DFT results

We ran PBEsol on HSE06 geometries on Fe on Mg's site in MgO (space group Fm-3m) (charge 0, spin 2, about C2h symmetry) and found that its net spin on all the Fe atoms is 3.53 electrons, its net spin on all the Mg atoms is 0.03 electrons and its net spin on all the O atoms is 0.44 electrons.